First-principles data

| Compound | Case | Theory | Remark | Dielectric constant along a between fields of ±1 MV/cm | Induced dipole moment per unit volume along a at 1 MV/cm (stiffer bias polarity) [μC/cm²] | Energy stored per unit volume at 1 MV/cm along a, in the less easily polarised sense [J/cm³] | Field-induced polarization along a at 1 MV/cm (softer sense) [μC/cm²] | Volumetric energy density on charging to 1 MV cm⁻¹ in the dielectrically softer sense along a [J/cm³] |
|---|---|---|---|---|---|---|---|---|
| perovskite CaTiO3 with 4 Y for Ca and 4 Al for Ti in 8 formula units | one quasi-random cell, stress-free, space group P1, pseudocubic axes a ≤ b ≤ c, single domain at 0 K and fixed strain | DFT-LDA | the same calculation in r2SCAN+rVV10 missed its lab check; the perovskite cell's tilts and polarity may come from its cation order; the cell is polar, so this may be a frozen ferroelectric's response; r2SCAN+rVV10 overestimates undoped CaTiO3's permittivity | 32.6 | 2.79 | 1.38 | 2.82 | 1.40 |